Simulation summary

Task: estimate the r2SCAN result for the (010) facet of lanthanum vanadium oxide (La11V4O26) in P-1 (outermost layer O, subsurface O and O).
Answer: mean of the two principal surface stresses (tension positive) 0.7 N/m

Task: estimate the r2SCAN result for a (100)-oriented rock-salt HfN surface in Fm-3m (outermost layer HfN, subsurface HfN).
Answer: mean of the two principal surface stresses (tension positive) 4.4 N/m

Q: What does r2SCAN give for the (100) facet of Eu-In compound Eu2In in Pnma (outermost layer Eu, subsurface Eu)?
A: The mean of the two principal surface stresses (tension positive) is 0.3 N/m.

Task: estimate the r2SCAN result for the (10-10) facet of chromium niobium sulfide (CrNb4S8) in P63/mmc (outermost layer a half-occupied layer of Nb, subsurface 2 S, 2 S, CrNb2, 2 S, 2 S, 2 Nb and 2 S).
Answer: mean of the two principal surface stresses (tension positive) 0.7 N/m

Q: What does r2SCAN+rVV10 give for the (10-12) facet of barium gold antimonide (BaAuSb) in P63/mmc (outermost layer AuSb, subsurface 2 Ba)?
A: The mean of the two principal surface stresses (tension positive) is 0.2 N/m.

Q: What does r2SCAN+rVV10 give for the (001) facet of potassium tin bromide (KSn2Br5) in I4/mcm (outermost layer a half-occupied layer of K, subsurface 2 Br)?
A: The mean of the two principal surface stresses (tension positive) is -0.1 N/m.

Task: estimate the r2SCAN result for the (110) facet of Mn-Co-Al compound MnCo5Al4 in P4/mmm (outermost layer MnCo5Al4, subsurface MnCo5Al4).
Answer: mean of the two principal surface stresses (tension positive) 1.4 N/m

Task: estimate the r2SCAN result for a (010)-oriented Sb3O7F surface in Cmmm (outermost layer Sb, subsurface O).
Answer: mean of the two principal surface stresses (tension positive) 2.3 N/m

Task: estimate the r2SCAN result for the (10-10) facet of Y-Zn-Al compound YZnAl in P63/mmc (outermost layer ZnAl, subsurface 2 Y).
Answer: mean of the two principal surface stresses (tension positive) 2.0 N/m

Q: What does r2SCAN give for the (01-11) surface of Ba3SrNb2O9 in P-3m1 (ending in half a plane of BaO over Ba)?
A: The mean of the two principal surface stresses (tension positive) is 0.3 N/m.

Task: estimate the r2SCAN result for the (100) facet of zirconium cobalt hydride (Zr2CoH5) in P4/ncc (outermost layer H, subsurface Zr).
Answer: mean of the two principal surface stresses (tension positive) 0.7 N/m

Q: What does r2SCAN+rVV10 give for the (010) surface of KSbS2 in C2/c (ending in K over Sb)?
A: The mean of the two principal surface stresses (tension positive) is 0.2 N/m.

Q: What does r2SCAN+U give for the (010) facet of cesium manganese oxide (Cs3MnO3) in P-1 (outermost layer Cs, subsurface Cs and 2 O) (remark: The ionisation energy lies outside the usual range, so it may be wrong)?
A: The mean of the two principal surface stresses (tension positive) is 0.2 N/m.

Task: estimate the r2SCAN+rVV10 result for the (100) facet of bismuth selenide (Bi2Se3) in C2/m (outermost layer Se, subsurface Bi and Se).
Answer: mean of the two principal surface stresses (tension positive) 0.3 N/m

Q: What does r2SCAN give for the (001) facet of Ca-Au-Al compound CaAuAl in Pnma (outermost layer Ca, subsurface Au)?
A: The mean of the two principal surface stresses (tension positive) is 1.0 N/m.

Q: What does r2SCAN give for the (010) facet of copper tungsten oxide (Cu2WO4) in P-1 (outermost layer a half-occupied layer of O, subsurface a half-occupied layer of O and CuW)?
A: The mean of the two principal surface stresses (tension positive) is 0.4 N/m.

Task: estimate the r2SCAN result for the (100) facet of barium bismuth iridium oxide (Ba2BiIrO6) in P-1 (outermost layer a half-occupied layer of Bi, subsurface O).
Answer: mean of the two principal surface stresses (tension positive) 0.8 N/m

Task: estimate the r2SCAN result for the (111) facet of Pd-Zr-Ga compound Pd2ZrGa in Fm-3m (outermost layer a half-occupied layer of Ga, subsurface Pd).
Answer: mean of the two principal surface stresses (tension positive) 0.6 N/m

Task: estimate the r2SCAN result for the (100) facet of cobalt gallium germanide (Co4Ga3Ge) in P4/mmm (outermost layer a half-occupied layer of Co, subsurface Ga3Ge).
Answer: mean of the two principal surface stresses (tension positive) 1.2 N/m

Q: What does r2SCAN give for the (0001) surface of Zr6O in P-31m (ending in half a plane of O over 3 Zr)?
A: The mean of the two principal surface stresses (tension positive) is 1.0 N/m.

Task: estimate the r2SCAN result for the (010) facet of iron nitride (Fe3N) in C2221 (outermost layer N, subsurface 2 Fe).
Answer: mean of the two principal surface stresses (tension positive) 1.6 N/m

Q: What does r2SCAN give for a (010)-oriented MnCu2GeS4 surface in Pmn21 (outermost layer 2 S, subsurface 2 Cu)?
A: The mean of the two principal surface stresses (tension positive) is 0.1 N/m.

Q: What does r2SCAN+rVV10 give for the (0001) surface of CsYbS2 in R-3m (ending in half a plane of Cs over S)?
A: The mean of the two principal surface stresses (tension positive) is 0.3 N/m.

Task: estimate the r2SCAN result for a (011)-oriented Al2CaSe2S2 surface in Cccm (outermost layer SeS, subsurface Al).
Answer: mean of the two principal surface stresses (tension positive) 1.3 N/m